Crystal; Symmetry; Case; Method; Result
orthorhombic BaHfSe3(001); Cmcm; 13.0 Å slab; BEEF-vdW; calculated lowest direct bandgap 1.054 eV
K2NiF4-type Ca2SiO4; I4/mmm; Pb substituting for Si, 1 in 5; PET-OMat-S (machine-learned potential); substitution energy E_sub 7.94 eV